{"compound": "Cl at the coincidence interface of Ru(0001) with two sheets of graphene", "system": "one solute atom per 0.82 nm², matched at 13:16 surface cells, rotated by 13.9°, graphene strained by -1% and -1%", "method": "r²SCAN+rVV10", "remark": "the same calculation in r2SCAN missed its lab check; an idealized interface, with no sites tried inside the graphene", "Rice-Wang change in the work of separation per solute atom (negative if embrittling) (solute on the Ru fracture surface) [eV]": -3.37, "change in the work of separation per area (solute on the Ru fracture surface) [J/m²]": -0.66}
{"compound": "non-crystalline In-Ga oxide of metal composition In:Ga = 1:1", "system": "Ga atom (bonded to 4 O; 3.70 Å from the defect) at interstitial H (charge +1; as a hydroxyl; nearest metals In at 2.7 Å, In at 2.7 Å, In at 2.8 Å, Ga at 3.0 Å and Ga at 3.4 Å)", "method": "HSE06 on r²SCAN geometries", "remark": "such values missed their lab check; a learned potential made the glass", "quadrupole coupling C_Q of ⁷¹Ga [MHz]": -18.3}
{"compound": "θ-alumina", "system": "substitutional hafnium impurity at the aluminum site adjacent to the aluminum vacancy, charge 0, spin 1, on the Al site with 4 O at a mean 1.77 Å and the Al site with 4 O at a mean 1.77 Å, about Cs symmetry, nucleus: Al with 4 O at 1.75 to 1.79 Å, 3.17 Å from the atom with the most spin, mean of 2 alike", "method": "hybrid DFT (HSE06)", "remark": "the ground state is unsure", "quadrupole coupling eQVzz/h of ²⁷Al [MHz]": 4.74, "field-gradient asymmetry η": 0.65, "net spin on the atom (in its Voronoi cell) [electrons]": -0.001, "net p spin on the atom (in its PAW sphere) [electrons]": -0.001}
{"compound": "c-indium oxide", "system": "substitutional fluorine impurity at the oxygen site adjacent to the indium vacancy, on the In site with 6 O neighbours at a mean 2.19 Å, net spin 2 μB at charge +2 and 1 μB at charge +1", "method": "HSE06 + one-dimensional multiphonon theory", "remark": "the same atoms are lower as another defect; the carrier changes its orbital on the way; other routes probably dominate; such values missed their lab check badly, and real capture can be far faster", "direct multiphonon capture cross-section at 300 K (electron capture at charge +2) [cm²]": 3.1e-16, "direct multiphonon capture cross-section at 150 K (electron capture at charge +2) [cm²]": 8.3e-17, "direct multiphonon capture cross-section at 450 K (electron capture at charge +2) [cm²]": 7.9e-16, "direct multiphonon capture coefficient at 300 K (electron capture at charge +2) [cm³/s]": 7.7e-09, "activation energy of the capture cross-section near 300 K (electron capture at charge +2) [eV]": 0.06}
{"compound": "anatase TiO2(001) ALD starting surface with 4.7 terminal hydroxyls (OH) per nm²", "system": "reaction OH* + N2H4 → NHNH2* + H2O (surface group's replacement), 1.28 nm² cell", "method": "transition-state theory on r²SCAN+rVV10", "remark": "not checked against measurements; a barrierless path may exist; the products lie above the transition state", "log10 of the rate of crossing the barrier in s⁻¹ (from the gas at 1 Torr, per free site, 200 °C)": 4.0, "log10 of the rate of crossing the barrier in s⁻¹ (from the gas at 1 Torr, per free site, 300 °C)": 3.4, "log10 of the rate of crossing the barrier in s⁻¹ (from the gas at 1 Torr, per free site, 400 °C)": 2.9, "log10 of the rate constant of crossing the barrier in s⁻¹ (from the adsorbed state, 100 °C)": 4.0, "log10 of the rate constant of crossing the barrier in s⁻¹ (from the adsorbed state, 200 °C)": 5.9, "log10 of the rate constant of crossing the barrier in s⁻¹ (from the adsorbed state, 300 °C)": 7.1}
{"compound": "non-crystalline HfO2", "system": "one triplet O2 molecule, at one cell's bottleneck, in a ring of 4 Hf and 4 O atoms, centred 1.73 Å from the nearest atom of the undisturbed glass, closest contact O to O 2.17 Å, at the transition state", "method": "r²SCAN+rVV10", "remark": "a learned potential made the glass; bonds of the glass change; the search can miss sites where the gas takes an electron or reacts; for the intact gas, which may also react with the glass; the gas is partly an ion, which semilocal DFT favours; some of the gas's spin passes to the glass; a lower path may be missing; the top is approximate, as no saddle converged", "harmonic wavenumber of the guest with the glass held still (highest mode) [cm-1]": 1130, "harmonic wavenumber of the guest with the glass held still (2nd highest mode) [cm-1]": 390, "harmonic wavenumber of the guest with the glass held still (3rd highest mode) [cm-1]": 370, "harmonic wavenumber of the guest with the glass held still (4th highest mode) [cm-1]": 330, "harmonic wavenumber of the guest with the glass held still (5th highest mode) [cm-1]": 280}
{"compound": "a free-standing (0001) film of 7 cation layers cut from wurtzite (P63mc) ZnO", "system": "2×2 cell, with 2 × (OH⁻ added on the positive face and H⁺ added on the negative face), doped with 1 Ga for Zn and 1 N for O per 36 Å² cell, dopants in the outermost cation layer at the polarization's negative face", "method": "PBEsol on r²SCAN+rVV10 geometries", "remark": "not checked against measurements; sensitive to the arrangement of H", "change on doping in the vacuum-level step (polarization's positive face minus polarization's negative face) [eV]": 0.00}
{"compound": "non-crystalline In-Ga oxide of metal composition In:Ga = 1:2", "system": "O atom (bonded to 1 In and 2 Ga at 1.83 to 2.16 Å) (the lower in coupling of 2 such), defect-free, quenched sample 6", "method": "r²SCAN with semicore states", "remark": "such values missed their lab check; a learned potential made the glass; the sign means little, as η is near 1", "quadrupole coupling C_Q of ¹⁷O [MHz]": 3.66}
{"compound": "otherwise clean Si0.5Ge0.5(001)-(2×1) coherently strained to Si (−2.0% strain)", "system": "reaction BH2* → BH* + H* (decomposition of an adsorbed fragment; the group's H moves to a surface Si atom that is three or more bonds from its site, and its B atom bonds to a surface Si atom that is two bonds from its site) at the two atoms of one dimer (Si-BH2 and Si-H), 2.36 nm² cell", "method": "rev-vdW-DF2//r²SCAN+rVV10", "remark": "not checked against measurements; a state with two lone dangling bonds may have a lower, spin-polarized form; one random arrangement of the alloy; the surface rearranged as it relaxed", "reaction energy [eV]": -0.05}
{"compound": "perovskite BaTiO3 with 2 K for Ba and 2 Ta for Ti per 8 formula units", "system": "one quasi-random cell, stress-free", "method": "DFT-PBEsol", "remark": "not checked against measurements", "energy relative to 0.75 perovskite BaTiO3 + 0.25 perovskite KTaO3 [meV per formula unit]": 38.9}
{"compound": "pristine Mo(110) slab", "system": "band of the up-and-down vibration of H bonded to three Mo (mixed with the in-plane vibration of H bonded to three Mo; one mode per cell) at the reacting site after the step NMe2* → MeN=CH2* + H* (earlier: NMe2 is adsorbed alone), 1.1 nm² cell", "method": "r²SCAN+rVV10", "remark": "not checked against measurements; the product may have lower forms", "infrared intensity (per cell, field normal to the surface) [km/mol]": 0.8}
{"compound": "TiO2 (rutile phase, 16-f.u. supercell, 1 Ti replaced with C)", "system": "stress-free, space group Cm, the ideal rutile cell's axes a ≤ b", "method": "DFT-PBEsol", "remark": "not checked against measurements; the cell is polar, so this may be a frozen ferroelectric's response; undoped rutile TiO2 comes out much too soft; includes local shifts around the defects", "ionic polarization from formal charges [μC/cm²]": 22.5}
{"compound": "gaseous WCl4(NH2)", "system": "name: amidotetrachlorotungsten", "method": "G0W0@ωB97X-D3(BJ)//ωB97X-D3(BJ)", "remark": "not checked against measurements", "binding energy of occupied level 1 (counted from the highest, with levels of like energy grouped) [eV]": 8.6, "binding energy of occupied level 2 (counted from the highest, with levels of like energy grouped) [eV]": 11.1, "binding energy of occupied level 3 (counted from the highest, with levels of like energy grouped) [eV]": 11.1, "binding energy of occupied level 4 (counted from the highest, with levels of like energy grouped) [eV]": 11.4, "binding energy of occupied level 5 (counted from the highest, with levels of like energy grouped) [eV]": 11.7, "binding energy of occupied level 6 (counted from the highest, with levels of like energy grouped) [eV]": 11.8}
{"compound": "polar orthorhombic (Pca21) ZrO2 with La on 6.25% of the cation sites and compensating vacancies on 1.56% of the O sites", "system": "(001) film at -1% biaxial strain, one quasi-random Zr30La2O63 cell, uniform polarization reversal through the tetragonal structure", "method": "HSE06 on r²SCAN+rVV10 geometries", "remark": "not checked against measurements; the reversed state isn't stable", "barrier to reach the tetragonal phase [meV per formula unit]": 24.9}
{"compound": "an extra Bi atom in amorphous W36Si14N50", "system": "relaxed from the largest voids, mean over sites", "method": "RPBE on r²SCAN geometries", "remark": "the same calculation in r2SCAN missed its lab check; a learned potential made the glass; an estimate, as the glass settled further at some sites; a lower path may be missing; the glass settled further at some sites; single hops understate the barrier to diffusion", "solution energy at the easiest hop's saddle (against bulk Bi) [eV]": 3.92}
{"compound": "reaction Cr(C2H4)(CO)5⁺(g) → Cr(CO)5⁺(g) + C2H4(g)", "method": "ωB97M-V//ωB97X-D3(BJ)", "remark": "not checked against measurements; far from the other functionals; the double hybrid and the other functionals disagree; a ground state's spin is unsure", "dissociation energy at 0 K [eV]": 1.36}
{"compound": "zincblende gallium phosphide", "system": "substitutional nickel impurity at the gallium site, net spin 3 μB at charge 0 and 2 μB at charge -1", "method": "DD-r²SCAN", "remark": "such values missed their lab check", "emission width at 0 K (electron capture at charge 0) [eV]": 0.15, "emission width at 0 K (hole capture at charge -1) [eV]": 0.14}
{"compound": "zinc-blende GaAs", "space_group": "F-43m", "system": "Si on As's site next to Si on Ga's site, charge 0", "method": "DFT (r2SCAN)", "Bader charge of Ga (mean over 3 atoms 3.0 Å from the defect's centre) [e]": 0.51, "Bader charge of As (mean over 3 atoms 3.0 Å from the defect's centre) [e]": -0.77, "Bader charge of Ga (mean over 6 atoms 4.2 Å from the defect's centre) [e]": 0.66, "Bader charge of As (mean over 2 atoms 4.2 Å from the defect's centre) [e]": -0.67, "Bader charge of Ga (one atom 5.0 Å from the defect's centre) [e]": 0.67, "Bader charge of Ga (one atom 5.1 Å from the defect's centre) [e]": 0.67}
{"compound": "gaseous In(SH)", "system": "name: (sulfanyl)indium", "method": "binary-encounter-Bethe (BEB) theory on G0W0 levels//ωB97X-D3(BJ)", "remark": "not checked against measurements", "electron energy at the peak of the ionization cross section [eV]": 60}
{"compound": "the gas-phase dissociative electron attachment e⁻ + Mn(EtCp)(OH) → Mn(OH) + EtCp⁻", "method": "B2GP-PLYP-D3(BJ)//ωB97X-D3(BJ)", "remark": "not checked against measurements", "thermochemical threshold energy at 0 K [eV]": 1.51}
{"compound": "amorphous InGaZnO4 surface model (OH coverage = 6.9 nm⁻²)", "system": "band of the Hf-O stretch of OH bonded to Hf and In (mixed with the bend of OH bonded to Ga and In; one mode per cell) at the reacting site before the step O-H* + O-HfCl3* → (O)2HfCl2* + HCl (earlier: HfCl4 binds at O-H and loses Cl as HCl), 1.2 nm² cell", "method": "DFT-PBEsol", "remark": "such values missed their lab check in r2SCAN+rVV10; one small patch, and a learned potential made the glass", "harmonic wavenumber [cm-1]": 525}
{"compound": "monoclinic (P21/c) Hf0.75Zr0.25O2 with Sc on 12.5% of the cation sites and compensating vacancies on 3.12% of the O sites", "system": "stress-free, one quasi-random Hf21Zr7Sc4O62 cell", "method": "r²SCAN+rVV10", "remark": "not checked against measurements", "energy relative to the polar Pca21 phase [meV per formula unit]": -37.8}
{"compound": "near-interface B_Si–H complex in SiO2/Si(001) model 3", "system": "7.7 Å into the Si from interface 1", "method": "hybrid DFT (HSE06)", "remark": "one site in one model; shallow levels aren't counted", "stable charge across the gap of Si [e]": 0.00}
{"compound": "V_N near the interfaces of Si3N4 on polar-terminated Al0.25Ga0.75N", "system": "0.8 Å into the Al0.25Ga0.75N from interface 2, the N face, (000-1), of Al0.25Ga0.75N against Si3N4, total charge +1, reaction: the N vacancy + H2 → 2 H on its cations", "method": "DFT (r2SCAN)", "remark": "one path at one site in one model; the H2 is bound to the site; a doubtful saddle; no saddle lies above both ends; more than one step, with one saddle converged; the path dips below its end; not checked against measurements", "reverse barrier [eV]": 1.29}
{"compound": "diamond cubic Si", "space_group": "Fd-3m", "system": "interstitial Al, charge +2, Td symmetry", "method": "DFT (r2SCAN)", "mean distance from Al to 4 Si neighbours (for the defect's Al, 64-site cell, one k-point) [Å]": 2.474, "net spin moment [μB]": 1}
{"compound": "alpha-gallium nitride", "system": "substitutional lithium impurity at the gallium site adjacent to a substitutional silicon impurity at the gallium site, charge -1, atom: N with 1 Si at 1.72 Å, 2 Ga at 1.93 Å and 1 Li at 2.13 Å, 1.7 Å from the defect", "method": "HSE06 ΔSCF on r²SCAN geometries", "remark": "such values missed their lab check", "core-level N 1s binding-energy shift (relative to the perfect crystal) [eV]": -0.81}
{"compound": "amorphous indium gallium zinc oxide with an atomic ratio of In:Ga:Zn = 2:1:2", "system": "In atom (neighbours O at 2.07, 2.10 and 2.14 Å; nearest metal Zn at 3.24 Å; 1.65 Å from the defect) with the most spin in its sphere at an O vacancy with one H 3.3 Å away (charge 0; as H on metal; the missing O was bonded to 1 In, 1 Ga and 1 Zn; the metals nearest to the vacant site are In at 1.7 Å, Zn at 2.1 Å, In at 2.2 Å, Ga at 3.4 Å and In at 3.5 Å)", "method": "LAK on r²SCAN geometries", "remark": "not checked against measurements; a learned potential made the glass; the isotropic part lacks core polarization; this form is never the stable one in HSE06", "isotropic ¹¹⁵In hyperfine coupling [MHz]": 4235, "principal ¹¹⁵In hyperfine value (smallest in size) [MHz]": 4131, "principal ¹¹⁵In hyperfine value (middle in size) [MHz]": 4136, "principal ¹¹⁵In hyperfine value (largest in size) [MHz]": 4438}
{"compound": "β-gallium oxide", "system": "substitutional beryllium impurity at the gallium site adjacent to a substitutional beryllium impurity at the gallium site, charge -1, spin 1/2, on the Ga site with 4 O at a mean 1.84 Å and the Ga site with 4 O at a mean 1.84 Å, about Cs symmetry, nucleus: Be with 4 O at 1.64 to 1.81 Å, part of the defect, 1.81 Å from the atom with the most spin, mean of 2 alike", "method": "r²SCAN on HSE06 geometries", "isotropic ⁹Be hyperfine coupling a [MHz]": 3.37, "axial ⁹Be hyperfine coupling b (A∥ = a + 2b) [MHz]": -1.11, "quadrupole coupling eQVzz/h of ⁹Be [MHz]": 0.74, "net spin on the atom (in its Voronoi cell) [electrons]": -0.009}
{"compound": "non-crystalline Ga-Zn oxide of metal composition Ga:Zn = 1:1", "system": "Zn atom (bonded to 4 O; 2.42 Å from the defect) at interstitial H (charge +1; as a hydroxyl; nearest metals Zn at 2.4 Å, Zn at 2.4 Å, Zn at 2.6 Å, Ga at 2.7 Å and Zn at 2.7 Å)", "method": "LAK on r²SCAN geometries", "remark": "such values missed their lab check; a learned potential made the glass; includes a lasting rearrangement of the glass", "quadrupole coupling C_Q of ⁶⁷Zn [MHz]": 15.7}
{"compound": "Al2O3/4H-SiC(0001)", "system": "O atom (bonded to 1 Si at 1.67 Å and 1 Al at 1.77 Å with an angle of 127°; 2.3 Å from the defect's centre; 0.9 Å into the amorphous Al2O3 from the interface at the Si face (0001) of 4H-SiC) at an O vacancy (charge +2; 2.9 Å into the amorphous Al2O3 from the interface at the Si face (0001) of 4H-SiC) in a stack", "method": "PBEsol ΔSCF on HSE06 geometries", "remark": "atoms' shifts narrowly missed their lab check; one small model of the interface; includes a wider rearrangement of the stack; atoms move off their sites", "core-level O 1s binding-energy shift (relative to the same atom without the defect) [eV]": -0.34, "initial-state part of the O 1s shift (relative to the same atom without the defect) [eV]": -0.17, "final-state (screening) part of the O 1s shift (relative to the same atom without the defect) [eV]": -0.17}
{"compound": "gaseous NiF(iPr-amd)", "system": "name: (N,N'-diisopropylacetamidinato)fluoronickel", "method": "ωB97M-V//ωB97X-D3(BJ)", "remark": "a ground state's spin is unsure", "change in the cation's energy on relaxing from the neutral's geometry [eV]": -0.25}
{"compound": "pristine (0001) facet of Co", "system": "ordered monolayer of the thiol C11H25NS (R-SH → RS* + ½ H2, R = 11-aminoundecyl)", "method": "optB88-vdW on rev-vdW-DF2 geometries", "remark": "not checked against measurements; a small difference, which magnifies errors", "reaction energy per added molecule (on going from 3.81 to 4.76 per nm², negative if favourable) [eV]": -3.1, "reaction energy per added molecule (on going from 4.76 to 5.44 per nm², negative if favourable) [eV]": -2.9}